Al₄InCuO₈ (F4̄3m) | hybrid DFT (HSE06) | calculated gap between filled and empty levels 1.636 eV